{"compound": "an isolated pair of neutral H and Co atoms", "system": "lowest electronic state found, head-on collision, by centre-of-mass energy", "method": "scalar-relativistic MP2", "remark": "not checked against measurements; less sure, as one determinant describes the pair poorly", "closest-approach distance at 1 eV [Å]": 1.027}
{"compound": "an isolated pair of neutral He and Be atoms", "system": "lowest electronic state found, head-on collision, by centre-of-mass energy", "method": "scalar-relativistic CCSD(T)", "remark": "not checked against measurements", "closest-approach distance at 1 eV [Å]": 1.707, "closest-approach distance at 3 eV [Å]": 1.133, "closest-approach distance at 10 eV [Å]": 0.788, "closest-approach distance at 30 eV [Å]": 0.564, "closest-approach distance at 100 eV [Å]": 0.3464, "closest-approach distance at 300 eV [Å]": 0.1827}
{"compound": "free pair of neutral lithium and sodium atoms", "system": "lowest electronic state found, head-on collision, by centre-of-mass energy", "method": "scalar-relativistic r2SCAN", "remark": "not checked against measurements", "closest-approach distance at 1000 eV [Å]": 0.1811, "closest-approach distance at 3000 eV [Å]": 0.0927}
{"compound": "free pair of neutral germanium and krypton atoms", "system": "lowest electronic state found, head-on collision, by centre-of-mass energy", "method": "scalar-relativistic r2SCAN", "remark": "not checked against measurements", "closest-approach distance at 1 eV [Å]": 2.228, "closest-approach distance at 3 eV [Å]": 1.978, "closest-approach distance at 10 eV [Å]": 1.674, "closest-approach distance at 30 eV [Å]": 1.390, "closest-approach distance at 100 eV [Å]": 1.080, "closest-approach distance at 300 eV [Å]": 0.826}